| Formula | Space group | Case | Theory | Calculated Eg [eV] |
|---|---|---|---|---|
| HgNi | Pm-3m | -1.5% biaxial strain in the (001) plane | vdW-DF2 | 0.00 |